{"formula": "Al2Ca", "sg": "Fd-3m, cubic", "case": "Al_i, Al-Al dumbbell on Al's site, lowest such form found", "xc": "r²SCAN + dilute-defect thermodynamics with r²SCAN vibrations", "remark": "not checked against measurements", "log10 c_eq (per lattice site) at 400 °C, stoichiometric composition": -19.5, "base-10 logarithm of the equilibrium number of defects per lattice site at 400 °C in off-stoichiometric material with 0.2 at.% excess aluminum": -17.2, "base-10 logarithm of the equilibrium number of defects per lattice site at 400 °C in off-stoichiometric material with 0.2 at.% excess calcium": -22.7}
{"formula": "Al3Ti", "sg": "I4/mmm, tetragonal", "case": "Ti_i, Ti-Al dumbbell on Al's site, oriented about ⟨001⟩, D022 structure", "xc": "PBEsol + dilute-defect thermodynamics with r²SCAN vibrations", "remark": "not checked against measurements", "log10 c_eq (per lattice site) at 400 °C, stoichiometric composition": -32.5, "base-10 logarithm of the equilibrium number of defects per lattice site at 400 °C in off-stoichiometric material with 0.2 at.% excess aluminum": -37.5, "base-10 logarithm of the equilibrium number of defects per lattice site at 400 °C in off-stoichiometric material with 0.2 at.% excess titanium": -27.6}